DFT results

With HSE06 hybrid DFT, we obtain for the (10-10) surface of Sc3PtZn3Si2 (space group P-62m) (11.3 Å film) (remark: doubtful: it includes the strain energy of another functional's geometry) a surface energy γ of 1.63 J m-2.
Calculations on a (10-10)-oriented Ta4W2Mo3 surface (space group P-3m1) (thickness t = 7.8 Å) with DFT (PBEsol) yield a surface energy γ of 3.48 J m-2.
With vdW-DF, we obtain for a (0 1 0)-oriented YSc2CuAl3Ge2 surface (space group Amm2) (thickness t = 11.8 Å) (remark: doubtful: it includes the strain energy of another functional's geometry) a surface energy γ of 1.09 J m-2.
With r2SCAN meta-GGA, we obtain for the (001) surface of ZrPtGe (space group Pnma) (3.8 Å film) a surface energy γ of 1.95 J m-2.